Formula & Symmetry & Case & Theory & Result \\
\hline
TaIrAl2 & I-4m2 & -2.4% uniaxial strain along [110] & revTPSS & electronic density of states at the Fermi level N(E$_F$) 0.549 states/eV per atom; average band velocity magnitude at E$_F$ 3.603 10⁵ m/s \\
CsBiZr$_2$O$_6$ & P4/mmm & - & MACE-MPA-0+D3(BJ) (machine-learned potential) & C44 13.64 GPa \\
YZn$_3$PAs$_2$ & P-6m2 & (11-20) plane strained biaxially by +2.25% & HSE06@PBE & calculated band gap 1.18 eV \\
TiAu$_2$ & I4/mmm & (001) plane strained biaxially by +1.6%, remaining dimensions unchanged & MACE-MPA-0 (machine-learned potential) & strain energy E$_s$ 10.05 meV per atom; average of the two in-plane principal stresses (tension taken as positive) 5.473 GPa \\
CoPtNi & Imm2 & +2% biaxial strain in the (001) plane, other dimensions held & EAM (force field) & strain energy E$_s$ 12.63 meV per atom; average of the two in-plane principal stresses (tension taken as positive) 8.065 GPa \\
WReS$_4$ & P-6m2 & - & DFT-PBE & net magnetization 0.08 Bohr magnetons per atom \\
Ca$_2$MnNbO$_6$ & P4/mmm & - & DFT-PBE & net magnetization 0.36 Bohr magnetons per atom \\
BaSrHfPbO$_6$ & Pmm2 & - & MACE-MPA-0 (machine-learned potential) & volume per atom 15.3 A^3/atom \\